Within ωB97M-V//ωB97X-D3(BJ), gaseous VBr (name: vanadium monobromide) (remark: not checked against measurements) is found to have an adiabatic ionization energy of 7.38 eV and a vertical electron affinity of 1.16 eV. Si<sub>3</sub>Ge (space group P-4m2) in which N replaces 6.25% of the Ge atoms (7.5×10²⁰ cm⁻³) (ordered alloy, periodic array of neutral dopants, at the undoped r2SCAN lattice, site symmetry m, no spin-orbit coupling) was studied in HSE06 on r2SCAN geometries (remark: not checked against measurements; another form is close in energy, and other methods may prefer it; other states lie between the host-like edges), where its theoretical change in the band gap on doping (between the host-like band edges) equals 0.039 eV and its theoretical gap between the doped cell's filled and empty bands (at the sampled k-points) equals 0.676 eV. Within RPBE//rev-vdW-DF2, the reaction CH3N* → CH3* + N* on Si-terminated ZrSi2(021) (axes c < a < b) (remark: not checked against measurements) is found to have a reaction energy (each species adsorbed separately) of -0.55 eV. Mo(NH)Br* → MoNBr* + H* on the Mo/N-terminated β-Mo<sub>2</sub>N(001) surface was studied in harmonic transition-state theory on optB88-vdW//rev-vdW-DF2 (remark: the same calculation in rev-vdW-DF2 missed its lab check on barriers), where its log10 of the forward rate constant in s⁻¹ (200 °C) equals 2.8, its log10 of the forward rate constant in s⁻¹ (300 °C) equals 4.6, its log10 of the forward rate constant in s⁻¹ (400 °C) equals 5.9 and its log10 of the backward rate constant in s⁻¹ (300 °C, per site at unit coverages) equals 3.7. MoCl5 adsorbed on a full inhibitor layer of iodoethane (bound by EtI + H* → C2H5* + HI; 4.5 per nm²) on amorphous Al2O3 with 7.2 OH per nm² (1.11 nm² cell) was studied in transition-state theory on r2SCAN+rVV10 (remark: not checked against measurements; one patch of a glass that a learned potential made; the slab has a lower form; with estimated vibrations), where its Arrhenius activation energy of molecular desorption (400 °C) equals 1.20 eV, its log10 of the prefactor of molecular desorption in s⁻¹ (400 °C) equals 19.4, its log10 of the rate constant of molecular desorption in s⁻¹ (250 °C) equals 7.9, its log10 of the rate constant of molecular desorption in s⁻¹ (400 °C) equals 10.5 and its log10 of the rate constant of molecular desorption in s⁻¹ (550 °C) equals 12.1. a single Mo impurity in porous organosilicate glass (SiCOH) with methyl groups numbering two-thirds of the Si atoms (q = 0, ensemble mean over amorphous models, lowest-energy site in each) was studied in r2SCAN+rVV10 on r2SCAN geometries (remark: not checked against measurements; the glass is a bond-switching model), where its solution energy (against bulk Mo) equals 4.78 eV and its solution energy (against a free Mo atom) equals -1.21 eV. Within ωB97M-V//ωB97X-D3(BJ), gaseous SiMe3(OEt) (name: ethoxytrimethylsilane) is found to have a change in the cation's energy on relaxing from the neutral's geometry of -0.49 eV. An In atom (bonded to 6 O; 3.49 Å from the defect) at interstitial H (charge -1; as H on metal; nearest metals Ga at 1.6 Å, In at 1.9 Å, Ga at 2.7 Å, Zn at 3.1 Å and Ga at 3.2 Å) in amorphous phase of In-Ga-Zn-O with 2:2:1 cation stoichiometry was studied in LAK on r2SCAN geometries (remark: such values missed their lab check, which had only other elements; a learned potential made the glass; usually not the lowest form at this charge), where its quadrupole coupling C_Q of ¹¹⁵In equals -188 MHz. Within HSE, Ni migration by the interstitial mechanism in diamond cubic Si [Fd-3m] (path: the lowest for long-range travel, charge 0) (remark: a rival form or path lies close; the same calculation in r2SCAN missed its lab check) is found to have a lowest principal value of the saddle's elastic dipole less the ground state's orientation average (positive if it expands the crystal) of -3.0 eV, a middle principal value of the saddle's elastic dipole less the ground state's orientation average (positive if it expands the crystal) of -2.2 eV and a highest principal value of the saddle's elastic dipole less the ground state's orientation average (positive if it expands the crystal) of -2.0 eV. Within r2SCAN-D4//ωB97X-D3(BJ), the loss of F⁻ from HfOF on gas-phase electron attachment to leave neutral HfO (remark: not checked against measurements) is found to have a thermochemical threshold energy at 0 K of 3.04 eV. Within r2SCAN+rVV10//rev-vdW-DF2, the reaction NH* → H* + N* on Ru/Si-terminated CsCl-type RuSi(110) (remark: not checked against measurements) is found to have a reaction energy (each species adsorbed separately) of 0.67 eV. lanthanum- and germanium-doped Pca2_1 Hf<sub>0.5</sub>Zr<sub>0.5</sub>O<sub>2</sub> with the two dopants on 6.25% and 3.12% of the cation sites respectively and 1.56% of the O sites vacant for charge compensation (cell and ions relaxed to zero stress, single Zr<sub>15</sub>Hf<sub>14</sub>La<sub>2</sub>GeO<sub>63</sub> SQS cell) was studied in r2SCAN+rVV10, where its mean Born effective charge of La equals 4.31 e, its mean Born effective charge of Hf equals 5.21 e, its mean Born effective charge of Zr equals 5.31 e, its mean Born effective charge of Ge equals 3.87 e and its mean Born effective charge of O equals -2.62 e. Within optB88-vdW//rev-vdW-DF2, the reaction TaF* → Ta* + F* on N-terminated ε-TaN(10-11) (remark: the same calculation in rev-vdW-DF2 missed its lab check) is found to have an activation barrier from the adsorbed reactant of 1.30 eV. Ti substituting for Si at the coincidence interface of C54 TiSi2(001) with two sheets of graphene (most stable site, one antisite atom per 0.59 nm², matched at 1:4 surface cells, rotated by 0.1°, graphene strained by -2.8% and -3.4%, with a the shortest axis and c the longest) was studied in r2SCAN+rVV10 (remark: an idealized interface, with no sites tried inside the graphene), where its shortest Ti-Si distance from the antisite atom equals 2.54 Å, its shortest Ti-Ti distance from the antisite atom equals 2.88 Å, its shortest Ti-C distance from the antisite atom equals 3.09 Å, its Bader charge of the Ti antisite atom equals 1.17 e and its Voronoi volume of the Ti antisite atom equals 17.5 Å³. Within rev-vdW-DF2, N(CH<sub>3</sub>)<sub>2</sub> on Mo(321) (periodic surface cell of 1.11 square nanometres) (remark: a forced packing, past saturation) is found to have a work function (7.2 per nm²) of 2.79 eV, a mean Bader charge per adsorbate (7.2 per nm²) of -0.56 e, a work function (8.1 per nm²) of 2.75 eV and a mean Bader charge per adsorbate (8.1 per nm²) of -0.55 e. Within LAK on r2SCAN geometries, an O atom (bonded to 3 In and 1 Ga; to 4 In without the defect; 3.76 Å from the defect) at interstitial H (charge -1; as a hydroxyl; nearest metals In at 2.7 Å, In at 2.8 Å, In at 2.9 Å, In at 3.0 Å and Zn at 3.1 Å) in amorphous In-Ga-Zn oxide (In:Ga:Zn = 3:1:1) (remark: such values missed their lab check; a learned potential made the glass; metals trap two of the electrons, and in HSE06 such forms are almost never as stable as charge +1; includes a lasting rearrangement of the glass) is found to have a quadrupole coupling C_Q of ¹⁷O of 4.59 MHz. The band of the bend of GeH bonded to three Ge (2 modes per cell) at the reacting site before the step Ge-H* + SiMe3(NMe2) → Ge-SiMe3* + HNMe2 on H-terminated Ge(100)-(2×1) (one H per dimer atom) (slab model with a cell area of 1.3 nm²) was studied in rev-vdW-DF2, where its harmonic wavenumber (intensity-weighted mean) equals 516 cm-1. An H atom (of a hydroxyl; nearest O at 0.996 and 1.71 Å; its O has Zn at 2.10 Å (which has 4 O), In at 2.18 Å (6 O), In at 2.35 Å (5 O)) at interstitial H (charge +1; as a hydroxyl; nearest metals Zn at 2.2 Å, Zn at 2.5 Å, In at 2.6 Å, In at 2.8 Å and In at 2.8 Å) in amorphous phase of In-Ga-Zn-O with 1:1:2 cation stoichiometry was studied in r²SCAN (remark: such values missed their lab check, which had only other elements; a learned potential made the glass), where its quadrupole coupling C_Q of ²H equals 0.200 MHz and its field-gradient asymmetry η equals 0.07. Within transition-state theory with Eckart tunneling on CCSD(T)//ωB97X-D3(BJ), the gas-phase reaction HCl + cyclo[OSiH2OSiH2OSiH2OSiH2] → HOSiH2OSiH2OSiH2OSiH2Cl (second reactant: a molecular model of a siloxane ring of four Si; surface modeled: silica) (remark: not checked against measurements; part of the path wasn't followed, so the barrier may be higher) is found to have a log10 of the rate constant in cm³ molecule⁻¹ s⁻¹ (100 °C, high-pressure limit) of -26.5, a log10 of the rate constant in cm³ molecule⁻¹ s⁻¹ (200 °C, high-pressure limit) of -23.6, a log10 of the rate constant in cm³ molecule⁻¹ s⁻¹ (300 °C, high-pressure limit) of -21.8 and a log10 of the rate constant in cm³ molecule⁻¹ s⁻¹ (400 °C, high-pressure limit) of -20.4. H<sub>3</sub>O⁺-assisted cleavage of the Si–N bond by HF in water for the Si(OH)<sub>3</sub>-NHCH<sub>3</sub> cluster model of SiCN (microsolvated by 3 additional H2O, c(preassociated etchant) = 1 mol/L, associative path) was studied in LC-ωPBE-D3(BJ)/SMD//B3LYP-D4 (remark: this method missed its lab check), where its Gibbs energy of the reactant complex relative to the separated reactants (25 °C) equals -32.9 kJ/mol, its Gibbs energy of the first transition state relative to the separated reactants (Si-F forms and H transfer, 25 °C) equals -16.5 kJ/mol, its Gibbs energy of the intermediate relative to the separated reactants (adduct, 25 °C) equals -70.2 kJ/mol, its Gibbs energy of the second transition state relative to the separated reactants (Si-N breaks and H transfer, 25 °C) equals -25.4 kJ/mol and its Gibbs energy of the product complex relative to the separated reactants (25 °C) equals -116.6 kJ/mol. Within r2SCAN (VASP), Ca substituting for Ga at an intrinsic stacking fault (ISF) on (111) in gallium(III) phosphide (GaP) [F-43m] (charge state -1, relative to its bulk site on the lower-energy side of the polar fault) (remark: not checked against measurements; uncertain by about 0.005 eV from the potential step across the fault) is found to have a site energy (0.4 Å from the fault's middle towards the cation face, in hexagonal stacking) of -0.196 eV, a site energy (2.8 Å from the fault's middle towards the anion face, in hexagonal stacking) of -0.051 eV, a site energy (3.6 Å from the fault's middle towards the cation face, in cubic stacking) of -0.134 eV, a site energy (5.9 Å from the fault's middle towards the anion face, in cubic stacking) of 0.018 eV and a site energy (9.9 Å from the fault's middle towards the cation face, in cubic stacking) of -0.002 eV. Ru at the Mo position in rhombohedral molybdenum disulphide (μ<sub>i</sub> = μ<sub>i</sub>(pure element) for every species) was studied in rev-vdW-DF2 with HSE06 band edges (remark: not checked against measurements), where its formation energy with Fermi level in mid gap equals 2.97 eV and its most stable charge with Fermi level in mid gap equals 0.00 e. An In atom (bonded to 5 O; 3.20 Å from the defect) at an O vacancy holding one H (charge -1; as H on metal; the missing O was bonded to 3 In; nearest metals In at 2.1 Å, In at 2.4 Å, In at 2.5 Å, In at 3.2 Å and In at 3.6 Å) in amorphous In2O3 was studied in r²SCAN (remark: not checked against measurements; a learned potential made the glass; it may ionize in a larger cell; metals trap two of the electrons, and in HSE06 such forms are almost never as stable as charge +1; includes a lasting rearrangement of the glass; without the cell's charged background, about 0.2 eV higher per unit of positive charge; with the core hole its sign may differ), where its initial-state In 1s binding-energy shift (relative to its element's mean in the defect-free film) equals 0.06 eV and its initial-state In 1s binding-energy shift (relative to the same atom without the defect) equals 0.03 eV. Within r2SCAN+rVV10//rev-vdW-DF2, the dissociation of adsorbed CH<sub>3</sub>N into adsorbed CH<sub>3</sub> and N on the Al/Ir-terminated IrAl(110) surface (remark: not checked against measurements) is found to have a reaction energy (each species adsorbed separately) of 0.58 eV. Within HISS, Cl-decorated O vacancy near the interface of amorphous HfO<sub>2</sub> on amorphous InGa<sub>3</sub>Zn<sub>2</sub>O<sub>8</sub> (0.2 Å deep in a-HfO<sub>2</sub>, measured from interface 1) (remark: one site in one model; includes a wider rearrangement of the stack; a lower structure may be missing; not checked against measurements) is found to have a passivation reaction energy (negative if exothermic) exchanging atoms with Cl2 molecules (Fermi level at mid-gap of amorphous InGa3Zn2O8) of 0.48 eV and a passivation reaction energy (negative if exothermic) from HCl, releasing 1/2 H2 (Fermi level at mid-gap of amorphous InGa3Zn2O8) of 1.50 eV. Within r2SCAN+rVV10, F* on a-SiO<sub>2</sub>, OH density 4.1 nm⁻² (adsorbate density 0.69 nm^-2) (remark: one small patch, and a learned potential made the glass; the surface is metastable, as it has a lower form; a bond of the surface opens) is found to have a shortest bond from adsorbate F to surface Si of 1.59 Å. An O atom (neighbours Ga at 1.84 Å (which has 4 O), Ga at 1.90 Å (4 O), In at 2.13 Å (5 O); 3.38 Å from the defect) at an O vacancy holding one H (charge -1; as H on metal; the missing O was bonded to 3 In and 1 Ga; nearest metals Ga at 2.3 Å, In at 2.3 Å, In at 2.4 Å, In at 2.5 Å and Zn at 3.1 Å) in amorphous phase of In-Ga-Zn-O with 1:2:1 cation stoichiometry was studied in HSE06 on r2SCAN geometries (remark: such values missed their lab check; a learned potential made the glass; it may ionize in a larger cell; metals trap two of the electrons, and in HSE06 such forms are almost never as stable as charge +1; includes a lasting rearrangement of the glass), where its quadrupole coupling C_Q of ¹⁷O equals 5.92 MHz and its field-gradient asymmetry η equals 0.34. a CaTiO<sub>3</sub>-based perovskite alloy with 1 Nb on the Ti sublattice and 1 N on the O sublattice per 8 formula units (most stable configuration found, fully relaxed, P1 symmetry, pseudocubic a ≤ b ≤ c) was studied in GGA-PBEsol (remark: the same calculation in r2SCAN+rVV10 missed its lab check; functionals disagree on how polar it is; the cell is polar, so this may be a frozen ferroelectric's response), where its soft-mode frequency along a equals 73 cm-1, its soft-mode frequency along b equals 97 cm-1, its soft-mode frequency along c equals 121 cm-1, its soft-mode share of the ionic permittivity along a equals 0.52, its soft-mode share of the ionic permittivity along b equals 0.45 and its soft-mode share of the ionic permittivity along c equals 0.22. the second transition state in the aqueous cleavage of the Si-O bond of Si(CH3)3-OSiH3 (a cluster model of a low-k organosilicate) by H2O2 (keeping its O-O bond) (3 further explicit waters, etchant at 1 mol/L, associative path; at this point: Si-O breaks and 2 H transfers) was studied in ωB97M-V/SMD//B3LYP-D4, where its Si-O Wiberg bond order (bond to the leaving group) equals 0.41, its intrinsic atomic orbital charge on the central Si equals 1.49 e and its intrinsic atomic orbital charge on the leaving O equals -1.00 e. Within HSE06 on r2SCAN geometries, an In atom (neighbours O at 2.12, 2.15, 2.17, 2.20 and 2.25 Å; nearest metal Ga at 3.00 Å; 2.13 Å from the defect) at an O vacancy (charge +1; the missing O was bonded to 1 In, 1 Ga and 1 Zn; nearest metals Ga at 1.7 Å, In at 2.1 Å, Zn at 2.4 Å, In at 3.5 Å and In at 3.5 Å) in amorphous phase of In-Ga-Zn-O with 1:1:4 cation stoichiometry (remark: not checked against measurements; a learned potential made the glass; it may ionize in a larger cell; this method's Ga and In couplings were 30 to 70% too small in two measured radicals; the isotropic part lacks core polarization; this form is never the stable one in HSE06) is found to have an isotropic ¹¹⁵In hyperfine coupling of 651 MHz, a principal ¹¹⁵In hyperfine value (smallest in size) of 628 MHz, a principal ¹¹⁵In hyperfine value (middle in size) of 629 MHz and a principal ¹¹⁵In hyperfine value (largest in size) of 695 MHz. An I atom (in I2Ti; bonded to Ti, and to Ir of the surface; one of 2 alike) of reacted TiI4 (split into I2Ti (on Ir) and 2 × I (on Ir)) on clean Ir(111) surface (0.98 nm⁻² coverage) was studied in PBEsol ΔSCF on r2SCAN+rVV10 geometries (remark: its lab check passed, but had no case like this; other products may be lower), where its core-level I 3d5/2 binding energy (from the Fermi level, calibrated to one measured line) equals 619.54 eV. Within r²SCAN, a Ga atom (bonded to 5 O; 3.75 Å from the defect) at interstitial H (charge -1; as H on metal; nearest metals In at 1.9 Å, In at 1.9 Å, Ga at 2.7 Å, Ga at 2.8 Å and Ga at 3.3 Å) in amorphous ternary oxide containing indium and gallium in a mole ratio of 1 to 2 (remark: not checked against measurements; a learned potential made the glass; usually not the lowest form at this charge; without the cell's charged background, about 0.2 eV higher per unit of positive charge; with the core hole its sign may differ) is found to have an initial-state Ga 1s binding-energy shift (relative to its element's mean in the defect-free film) of 0.17 eV and an initial-state Ga 1s binding-energy shift (relative to the same atom without the defect) of 0.05 eV.